First-principles data

[HSE06] zinc-blende GaP (space group F-43m), Te on P's site next to a vacancy of Ga, charge -1, spin 1/2, about Cs symmetry, nucleus: P with 3 Ga at 2.35 Å, with the most spin (remark: the isotropic part lacks core polarization): A_iso(³¹P) = 397 MHz, dipolar ³¹P hyperfine coupling T (A∥ = A_iso + 2T) = 218 MHz
[DD-PBE0 on HSE06 geometries] zinc-blende indium monophosphide, C_P–Cd_In, charge -1, spin 1/2, about C3v symmetry, nucleus: P with 3 In at 2.53 to 2.55 Å and 1 Cd at 2.56 Å, 4.3 Å from the atom with the most spin, mean of 3 alike (remark: the isotropic part lacks core polarization): A_iso(³¹P) = 7.91 MHz, dipolar ³¹P hyperfine coupling T (A∥ = A_iso + 2T) = 9.79 MHz
[DD-PBE0 on HSE06 geometries] 4H-carborundum, P_C–P_Si, 4H polytype, charge +1, spin 1/2, on the hexagonal site of C and the quasi-cubic site of Si, about Cs symmetry, nucleus: P with 3 C at 1.79 to 1.80 Å and 1 P at 2.20 Å, part of the defect and with the most spin (remark: this charge is never the stable one; the isotropic part lacks core polarization): A_iso(³¹P) = 99.5 MHz, dipolar ³¹P hyperfine coupling T (A∥ = A_iso + 2T) = 86.1 MHz